First-principles data

- ε-Ti2N [P42/mnm], -3% uniaxial strain along [001]: OFR2 electronic DOS in a window of about ±0.2 eV centered on the Fermi energy 0.462 states/eV per atom, ΔE vs. the undeformed cell 14.82 meV per atom, uniaxial stress (+ tensile, − compressive) -13.61 GPa
- Al3Ta2 [I4/mmm]: DFT (LDA) calculated bandgap 0.00 eV
- Co2PdPt4 [I4mm]: DFT-HSE06 net magnetic moment μ 0.88 μB per atom
- Bi2GaIn3P2 [Amm2]: MACE-MPA-0 (machine-learned potential) lowest optical phonon frequency at Γ (imaginary shown as negative) 32.41 cm-1